Calculated properties

Crystal; Space group; System; Functional; Workfunction [eV]
Sr3Nb5O15; P4/mbm; (001) surface; r2SCAN; 2.53
Nb2Pd; I4/mmm; (101)-oriented surface; r2SCAN; 3.44
Sc3GeSe2; Immm; (010)-oriented surface; r2SCAN; 3.32
TiMo3; Immm; (015)-oriented surface; r2SCAN; 3.94